short-circuited thin-film capacitor of (001)-oriented P4mm BaTiO₃ contacted by the RuO₂ planes of two SrRuO₃(001) electrodes, 17 cation planes thick, ending in BaO, cubic perovskite SrRuO3 strained to fit the film, abrupt single-domain model, at the interface that the polarization points toward
functional: r2SCAN+rVV10
remark: not checked against measurements
areal density of contacts from the film's O to the electrode's Ru: 6.4 per nm²
shortest length of contacts from the film's O to the electrode's Ru: 2.05 Å
mean length of contacts from the film's O to the electrode's Ru: 2.05 Å
areal density of contacts from the film's Ba to the electrode's O: 25.4 per nm²
shortest length of contacts from the film's Ba to the electrode's O: 2.81 Å
mean length of contacts from the film's Ba to the electrode's O: 2.81 Å

short-circuited thin-film capacitor of (001)-oriented P4mm PbTiO₃ contacted by the RuO₂ planes of two SrRuO₃(001) electrodes, 17 cation planes thick, ending in PbO, cubic perovskite SrRuO3 strained to fit the film, abrupt single-domain model, with Sr in place of all the outermost cations at its top interface, polarized toward the top interface, at the interface that the polarization points away from
functional: r2SCAN+rVV10
remark: not checked against measurements
areal density of contacts from the film's O to the electrode's Ru: 6.6 per nm²
shortest length of contacts from the film's O to the electrode's Ru: 1.96 Å
mean length of contacts from the film's O to the electrode's Ru: 1.96 Å

short-circuited metal-insulator-metal stack of Ru(0001), monoclinic P21/c Hf₀.₅Zr₀.₅O₂(001) and Ru(0001), 8 cation planes thick, ordered alloy, clamped to the polar phase's lattice, twofold axis a along the polar phase's long axis, hcp Ru strained to fit the film, abrupt single-domain model, at the narrower of its two interfaces
functional: r2SCAN+rVV10
remark: not checked against measurements; the electrode is strained by up to 5.9%
areal density of contacts from the film's O to the electrode's Ru: 11.4 per nm²
shortest length of contacts from the film's O to the electrode's Ru: 2.11 Å
mean length of contacts from the film's O to the electrode's Ru: 2.19 Å
areal density of contacts from the film's Hf to the electrode's Ru: 13.9 per nm²
shortest length of contacts from the film's Hf to the electrode's Ru: 2.89 Å
mean length of contacts from the film's Hf to the electrode's Ru: 3.20 Å